{"formula": "Rb2LiRh3F12", "sg": "R-3m", "xc": "r²SCAN", "n-type DOS effective mass [m₀]": 19, "conduction band effective density of states Nc at 300 K [cm⁻³]": 2.1e+21, "ΔE to next CB [eV]": 0.00, "hole effective mass mp* [m₀]": 11, "DOS effective mass m*_DOS (holes) [m₀]": 13, "valence band effective density of states Nv at 300 K [cm⁻³]": 1.2e+21}
{"formula": "Cs2PaUSe6", "sg": "Fm-3m", "xc": "r2SCAN+rVV10", "n-type DOS effective mass [m₀]": 2.9, "conduction band effective density of states Nc at 300 K [cm⁻³]": 1.2e+20, "energy distance to the next-lowest conduction band with the same spin orientation [eV]": 0.02, "hole effective mass mp* [m₀]": 0.50, "DOS effective mass m*_DOS (holes) [m₀]": 2.4, "valence band effective density of states Nv at 300 K [cm⁻³]": 9.6e+19}
{"formula": "(NH₄)₂Be₂NiF₈·6H₂O", "sg": "P2₁/c", "xc": "r2SCAN+U+rVV10", "n-type DOS effective mass [m₀]": 15, "conduction band effective density of states Nc at 300 K [cm⁻³]": 1.4e+21, "energy distance to the next-lowest conduction band with the same spin orientation [eV]": 0.00, "spin splitting between the conduction band edges [eV]": 0.20, "hole effective mass mp* [m₀]": 20, "DOS effective mass m*_DOS (holes) [m₀]": 10}
{"formula": "C₁₈H₂₀Au₂N₈", "sg": "P-1", "xc": "r2SCAN+rVV10", "n-type DOS effective mass [m₀]": 4.4, "conduction band effective density of states Nc at 300 K [cm⁻³]": 2.4e+20, "ΔE to next CB [eV]": 0.85, "hole effective mass mp* [m₀]": 10, "DOS effective mass m*_DOS (holes) [m₀]": 10, "valence band effective density of states Nv at 300 K [cm⁻³]": 8.1e+20}
{"formula": "C₁₄H₁₀N₄", "sg": "P2₁/c", "xc": "r2SCAN+rVV10", "n-type DOS effective mass [m₀]": 1.8, "conduction band effective density of states Nc at 300 K [cm⁻³]": 6.3e+19, "ΔE to next CB [eV]": 0.33, "hole effective mass mp* [m₀]": 7.5, "DOS effective mass m*_DOS (holes) [m₀]": 5.8, "valence band effective density of states Nv at 300 K [cm⁻³]": 3.5e+20}
{"formula": "K2NaPaBr8", "sg": "P2/m", "xc": "r2SCAN+rVV10", "n-type DOS effective mass [m₀]": 27, "conduction band effective density of states Nc at 300 K [cm⁻³]": 3.4e+21, "ΔE to next CB [eV]": 0.22, "hole effective mass mp* [m₀]": 13, "DOS effective mass m*_DOS (holes) [m₀]": 12, "valence band effective density of states Nv at 300 K [cm⁻³]": 1e+21}
{"formula": "NaGdTiO₄", "sg": "P4/nmm", "xc": "r²SCAN", "n-type DOS effective mass [m₀]": 2.1, "conduction band effective density of states Nc at 300 K [cm⁻³]": 7.4e+19, "energy distance to the next-lowest conduction band with the same spin orientation [eV]": 0.02, "hole effective mass mp* [m₀]": 3.6, "DOS effective mass m*_DOS (holes) [m₀]": 8.2, "valence band effective density of states Nv at 300 K [cm⁻³]": 5.9e+20}
{"formula": "LaAtBr₂", "sg": "P2₁/m", "xc": "r2SCAN+rVV10", "n-type DOS effective mass [m₀]": 11, "conduction band effective density of states Nc at 300 K [cm⁻³]": 9.7e+20, "ΔE to next CB [eV]": 0.00, "hole effective mass mp* [m₀]": 1.5, "DOS effective mass m*_DOS (holes) [m₀]": 1.6, "valence band effective density of states Nv at 300 K [cm⁻³]": 5.1e+19}
{"formula": "LiY₃Si₂O₈F₂", "sg": "C2/c", "xc": "r²SCAN", "n-type DOS effective mass [m₀]": 0.96, "conduction band effective density of states Nc at 300 K [cm⁻³]": 2.4e+19, "ΔE to next CB [eV]": 0.17, "hole effective mass mp* [m₀]": 5.9, "DOS effective mass m*_DOS (holes) [m₀]": 6.5, "valence band effective density of states Nv at 300 K [cm⁻³]": 4.2e+20}
{"formula": "K₂BeMnCl₆", "sg": "R32", "xc": "r2SCAN+U+rVV10", "n-type DOS effective mass [m₀]": 1.0, "conduction band effective density of states Nc at 300 K [cm⁻³]": 2.6e+19, "energy distance to the next-lowest conduction band with the same spin orientation [eV]": 0.56, "spin splitting between the conduction band edges [eV]": 0.42, "hole effective mass mp* [m₀]": 3.7, "DOS effective mass m*_DOS (holes) [m₀]": 5.1}
{"formula": "Ca2VO3", "sg": "Immm", "xc": "r2SCAN+U", "n-type DOS effective mass [m₀]": 1.6, "conduction band effective density of states Nc at 300 K [cm⁻³]": 5e+19, "energy distance to the next-lowest conduction band with the same spin orientation [eV]": 0.27, "hole effective mass mp* [m₀]": 5.7, "DOS effective mass m*_DOS (holes) [m₀]": 9.7, "valence band effective density of states Nv at 300 K [cm⁻³]": 7.6e+20}
{"formula": "HgGaAlS₄", "sg": "I-4", "xc": "r²SCAN", "n-type DOS effective mass [m₀]": 0.24, "conduction band effective density of states Nc at 300 K [cm⁻³]": 3e+18, "ΔE to next CB [eV]": 1.86, "hole effective mass mp* [m₀]": 1.8, "DOS effective mass m*_DOS (holes) [m₀]": 6.0, "valence band effective density of states Nv at 300 K [cm⁻³]": 3.7e+20}
{"formula": "RbTl₂ClF₂", "sg": "P2₁/m", "xc": "r2SCAN+rVV10", "n-type DOS effective mass [m₀]": 1.4, "conduction band effective density of states Nc at 300 K [cm⁻³]": 4.2e+19, "ΔE to next CB [eV]": 0.34, "hole effective mass mp* [m₀]": 1.5, "DOS effective mass m*_DOS (holes) [m₀]": 1.9, "valence band effective density of states Nv at 300 K [cm⁻³]": 6.7e+19}
{"formula": "Tl2InGaBr4", "sg": "P2/m", "xc": "r2SCAN+rVV10", "n-type DOS effective mass [m₀]": 0.42, "conduction band effective density of states Nc at 300 K [cm⁻³]": 6.7e+18, "ΔE to next CB [eV]": 0.04, "hole effective mass mp* [m₀]": 0.34, "DOS effective mass m*_DOS (holes) [m₀]": 0.50, "valence band effective density of states Nv at 300 K [cm⁻³]": 8.8e+18}
{"formula": "montebrasite (LiAl(PO₄)(OH))", "xc": "r²SCAN", "n-type DOS effective mass [m₀]": 0.52, "conduction band effective density of states Nc at 300 K [cm⁻³]": 9.3e+18, "ΔE to next CB [eV]": 2.68, "hole effective mass mp* [m₀]": 4.2, "DOS effective mass m*_DOS (holes) [m₀]": 7.9, "valence band effective density of states Nv at 300 K [cm⁻³]": 5.6e+20}
{"formula": "C₂₂H₂₄Cd₂N₁₀O₁₂S₂", "sg": "P-1", "xc": "r2SCAN+rVV10", "n-type DOS effective mass [m₀]": 18, "conduction band effective density of states Nc at 300 K [cm⁻³]": 1.9e+21, "ΔE to next CB [eV]": 0.36, "hole effective mass mp* [m₀]": 39, "DOS effective mass m*_DOS (holes) [m₀]": 13, "valence band effective density of states Nv at 300 K [cm⁻³]": 1.2e+21}
{"formula": "weberite Na₂CuGaF₇", "xc": "r²SCAN", "n-type DOS effective mass [m₀]": 13, "conduction band effective density of states Nc at 300 K [cm⁻³]": 1.1e+21, "energy distance to the next-lowest conduction band with the same spin orientation [eV]": 0.00, "hole effective mass mp* [m₀]": 31, "DOS effective mass m*_DOS (holes) [m₀]": 10, "valence band effective density of states Nv at 300 K [cm⁻³]": 8.3e+20}
{"formula": "Li3YBi2Se6", "sg": "C2/m", "xc": "r²SCAN", "n-type DOS effective mass [m₀]": 0.92, "conduction band effective density of states Nc at 300 K [cm⁻³]": 2.2e+19, "ΔE to next CB [eV]": 0.50, "hole effective mass mp* [m₀]": 0.41, "DOS effective mass m*_DOS (holes) [m₀]": 0.58, "valence band effective density of states Nv at 300 K [cm⁻³]": 1.1e+19}
{"formula": "Na2HgSe2", "sg": "I4/mmm", "xc": "r2SCAN+rVV10", "n-type DOS effective mass [m₀]": 0.35, "conduction band effective density of states Nc at 300 K [cm⁻³]": 5.1e+18, "ΔE to next CB [eV]": 3.25, "hole effective mass mp* [m₀]": 1.0, "DOS effective mass m*_DOS (holes) [m₀]": 5.0, "valence band effective density of states Nv at 300 K [cm⁻³]": 2.8e+20}
{"formula": "CsNaMg₂Bi₂", "sg": "P4mm", "xc": "r2SCAN+rVV10", "n-type DOS effective mass [m₀]": 0.10, "conduction band effective density of states Nc at 300 K [cm⁻³]": 8.2e+17, "ΔE to next CB [eV]": 0.97, "hole effective mass mp* [m₀]": 0.49, "DOS effective mass m*_DOS (holes) [m₀]": 2.5, "valence band effective density of states Nv at 300 K [cm⁻³]": 1e+20}
{"formula": "YWN₃", "sg": "Pm", "xc": "r²SCAN", "n-type DOS effective mass [m₀]": 0.56, "conduction band effective density of states Nc at 300 K [cm⁻³]": 1e+19, "ΔE to next CB [eV]": 2.15, "hole effective mass mp* [m₀]": 0.62, "DOS effective mass m*_DOS (holes) [m₀]": 0.74, "valence band effective density of states Nv at 300 K [cm⁻³]": 1.6e+19}
{"formula": "SrAs", "sg": "Pbca", "xc": "r2SCAN+rVV10", "n-type DOS effective mass [m₀]": 0.67, "conduction band effective density of states Nc at 300 K [cm⁻³]": 1.4e+19, "ΔE to next CB [eV]": 0.00, "hole effective mass mp* [m₀]": 0.91, "DOS effective mass m*_DOS (holes) [m₀]": 1.3, "valence band effective density of states Nv at 300 K [cm⁻³]": 3.6e+19}
{"formula": "Sn(BF4)2", "sg": "C2/m", "xc": "r2SCAN+rVV10", "n-type DOS effective mass [m₀]": 1.3, "conduction band effective density of states Nc at 300 K [cm⁻³]": 3.8e+19, "ΔE to next CB [eV]": 1.29, "hole effective mass mp* [m₀]": 2.6, "DOS effective mass m*_DOS (holes) [m₀]": 6.3, "valence band effective density of states Nv at 300 K [cm⁻³]": 4e+20}
{"formula": "La₂TmInO₆", "sg": "P2₁/c", "xc": "r²SCAN", "n-type DOS effective mass [m₀]": 0.58, "conduction band effective density of states Nc at 300 K [cm⁻³]": 1.1e+19, "ΔE to next CB [eV]": 0.33, "hole effective mass mp* [m₀]": 1.6, "DOS effective mass m*_DOS (holes) [m₀]": 1.5, "valence band effective density of states Nv at 300 K [cm⁻³]": 4.8e+19}